Within HSE, SrY2Te4 (R-3m) is found to have a calculated band gap of 1.70 eV.